According to r2SCAN ΔSCF on r2SCAN+rVV10 geometries, a surface O atom (bonded to Si, and to Mo of the adsorbate; 0.3 Å below the adsorbate-free surface's top heavy atom) beside the adsorbed product of the step O-MoCl4* + iPrOH → O-MoCl3(OiPr)* + HCl (earlier: MoCl5 binds at O-H and loses Cl as HCl) on OH-terminated α-cristobalite SiO2(101) bearing 4.9 single Si–OH groups per square nanometer (at a coverage of 0.61/nm²) (remark: its lab check passed, but had no case like this; the product may have lower forms) has an O 1s binding energy (referenced to the vacuum level of the adsorbate-free surface, calibrated to one measured line) of 537.27 eV, an O 1s binding energy shift relative to the substrate peak of -0.70 eV, an initial-state term of ΔEB(O 1s) relative to the substrate line of 0.57 eV and a relaxation contribution to the O 1s chemical shift with respect to the substrate peak of -1.27 eV.

According to ωB97X-D3(BJ), the gas-phase reaction Si(CH3)3(N(CH3)2) + Si(NH2)4 → Si(CH3)3(NHSi(NH2)3) + HN(CH3)2 (second reactant: a molecular model of an amino group; surface modeled: silicon nitride) has a S(products) − S(reactants) at 298 K and 1 bar of 4.2 J/(mol K) and a ΣZPE(products) − ΣZPE(reactants) of 2.2 kJ mol⁻¹.

According to HSE06, B_{i} in monoclinic HfO2 (P21/c, no. 14) (total magnetic moment 1 μB for q = -2 and 0 μB for q = -3, metastable configuration at q = -2) (remark: one charge is never the lowest (negative U); the host also self-traps holes; such energies were too low in their lab check) has a vertical emission energy for radiative hole capture at charge state -3 of 3.60 eV and a vertical hole photoionization energy of the defect in charge state -2 of 5.42 eV.

At the r²SCAN level, an In atom (bonded to 6 O at 2.12 to 2.28 Å) in a-InGaZnO (In:Ga:Zn = 1:1:2) (defect-free quenched configuration #2) (remark: such values missed their lab check, which had only other elements; a learned potential made the glass; the sign means little, as η is near 1) shows a ¹¹⁵In quadrupolar coupling constant C_Q of 135 MHz and a quadrupolar asymmetry of 1.

According to r2SCAN+rVV10, a C atom (bonded to H, 2 C and Ru, and to Ti of the surface; C-C 1.49 Å, C-Ru 2.23 Å, C-surface Ti 2.39 Å) of intact adsorbed RuCp2 on bare C54-TiSi2(001) (coverage 0.64 per nm²) (remark: the thin slab distorts; the surface is metastable, as it has a lower form; partly dissociated, with a bond stretched by over 18%) has a C–H bond length of 1.15 Å and a vertical distance above the highest heavy atom of the adsorbate-free surface of 2.4 Å.

According to PBEsol ΔSCF on r2SCAN+rVV10 geometries, an F atom (bonded to Ti of the surface) of reacted MoF6 (split into F5Mo (on O and Ti) and F (on Ti)) on clean anatase TiO2(101) (at a coverage of 0.86/nm²) (remark: its lab check passed, but had no case like this; other products may be lower) has a F 1s binding energy (referenced to the vacuum level of the adsorbate-free surface, calibrated to one measured line) of 689.43 eV.

At the r2SCAN with semicore states level, an In atom (bonded to 6 O at 2.12 to 2.34 Å) in a-InGaZnO (In:Ga:Zn = 3:1:2) (defect-free quenched configuration #4) (remark: such values missed their lab check, which had only other elements; a learned potential made the glass) shows a ¹¹⁵In quadrupolar coupling constant C_Q of -172 MHz.

According to HSE06 (partly with r2SCAN force constants) + T-matrix and Boltzmann transport, Sb_{P} in zinc-blende AlP (F-43m, no. 216) (uncharged defects, concentration 1×10^20 cm^-3) (remark: the same calculation in r2SCAN missed its lab check) has a lattice thermal conductivity κL at 200 K of 62.0 W m-1 K-1, a lattice thermal conductivity κL at 400 K of 36.1 W m-1 K-1 and a lattice thermal conductivity κL at 600 K of 25.8 W m-1 K-1.